| crystal | symmetry | case | functional | remark | result | measured |
|---|---|---|---|---|---|---|
| AlInO3 | R32 | +0.75% uniaxial strain along [1-100] | MS2 | - | calculated smallest direct gap 3.077 eV | - |
| Mg3O6SnZn2 | Cm | - | PBEsol | - | formation energy from the elements -2.00 eV/atom | - |
| Cu | - | - | PBE | - | bulk modulus 141 GPa | bulk modulus = 140 GPa (293 K, soft) |
| Cd2Pb8S5Te5 | Cm | -1% uniaxial strain along [100] | PBE | doubtful | hole effective mass mh* harmonically averaged over directions 0.552 m0 | - |
| Mo3NbS8 | Pmm2 | +1.5% uniaxial strain along [001] | GFN1-xTB (tight binding) | doubtful: it relaxed to a cell whose proportions differ from the given one's by over 8% | density of states within about 0.4 eV of the Fermi energy 0.313 states/eV per atom; total energy per atom referenced to zero strain 1.611 meV/atom; uniaxial stress σ (positive in tension) 1.866 GPa | - |
| CsP2Zr2 | I4/mmm | - | PBE | - | calculated band-gap energy 0.00 eV | - |
| MoS7Sn3Te | R3m | - | PBE | - | mass density 4.412 g/cc; ⟨dNN⟩ 2.539 angstrom; lattice parameter along the a axis 7.697 angstrom; unit cell dimension c 17.70 angstrom; mean bond length between the Mo site and its 6 nearest neighbours 2.425 angstrom | - |
| GeSiTiZr | Pmm2 | - | LDA | - | volume 16.3 Å³/atom | - |
| Br6Ca2Pb | P-3m1 | - | PBE | - | mass density 4.445 g/cc; ⟨dNN⟩ 3.087 angstrom; lattice parameter along the a axis 5.150 angstrom; unit cell dimension c 12.47 angstrom; Br-site bond distance averaged over the first neighbor shell 3.394 angstrom | - |
| Al6TiW | C2/m | - | r2SCAN | - | volume 15.1 Å³/atom | - |
| Al5As5Ga3N3 | Cm | +0.5% biaxial strain in the (100) plane | PBEsol | - | calculated band-gap energy 0.00 eV | - |
| fluorite O2Zr | - | at 1.5 GPa | PBE | - | hole effective mass mh* harmonically averaged over directions 0.714 m0 | - |